Simulation summary

| Formula | Symmetry | System | Method | Remark | Result |
|---|---|---|---|---|---|
| dissociation of AlH₂(hfac)* into AlH₂* and hfac* on Cu(111) | - | hfac: hexafluoroacetylacetonate | r²SCAN+rVV10//rev-vdW-DF2 | the same calculation in rev-vdW-DF2 missed its lab check; a bond is so stretched that an adsorbate may be little more than its pieces; DFT didn't follow the whole path | activation barrier relative to the adsorbed reactant 1.71 eV |
| GaInZnO₄ | R3m, rhombohedral | V_O, neutral defect at the Ga1In3-coordinated O site, ordered configuration | HSE06 (partly with r²SCAN force constants) + T-matrix | not checked against measurements; the real, disordered material conducts heat much less well; a lower structure may have been missed; this charge state may not be the stable one | lowest resonance frequency in phonon scattering from the phase shifts, including broad resonances 2.1 THz |
| hydroxylated α-Al₂O₃(1-102) with terminal and bridging OH densities of 4.1 and 4.1 nm⁻² respectively | - | ordered monolayer of the silanetriol C10H7F17O3Si (O-H* + R-Si(OH)3 → O-Si(OH)2R* + H2O, R = 1H,1H,2H,2H-perfluorodecyl), coverage 2.74 molecules nm⁻², 2 per surface cell | r²SCAN+rVV10 on rev-vdW-DF2 geometries | this kind of calculation missed its lab check; such changes were mostly too negative; the silanes aren't cross-linked | work function shift relative to the uncoated surface, from the vacuum potential step in the absence of band bending 0.95 eV |
| dissociation of adsorbed SiH₃CH₃ into adsorbed CH₃ and SiH₃ on the Si-terminated CoSi₂(111) surface precovered with 16.1 silicon atoms per nm² | - | surface cell area 1.12 nm² | rev-vdW-DF2 | not checked against measurements | ΔE of reaction with adsorbates at infinite separation -1.00 eV |